DFT results

| compound | system | theory | remark | binding energy of Se relative to a free Se atom (positive if bound), charge state +2 before and after binding [eV] | binding energy with respect to atomic Se (positive = exothermic binding) at E_F = E_V of amorphous InGaZnO4 [eV] | selenium binding energy (positive when bound, relative to the free atom) for a midgap Fermi level in amorphous InGaZnO4 [eV] | binding energy of Se relative to a free Se atom (positive if bound), Fermi level at the CBM of amorphous InGaZnO4 [eV] |
|---|---|---|---|---|---|---|---|
| V_O + Se near the interface of a-SiO2 on a-InGaZnO4 (model 2) | a-InGaZnO4 side of interface 1, d = 0.5 Å | r2SCAN | one site in one model; includes a wider rearrangement of the stack; a lower structure may be missing; not checked against measurements | 2.34 | 2.34 | 2.34 | 3.83 |